{"compound": "Mn3Cu4Ge2", "space_group": "P-62m", "system": "(10-10) surface, 17.9 Å film", "method": "r2SCAN meta-GGA", "density of states within about 0.2 eV of the Fermi energy [states/eV per atom]": 0.354, "spin polarization near the Fermi level [%]": -7.60, "max. atomic spin moment ms [μB]": 4.053}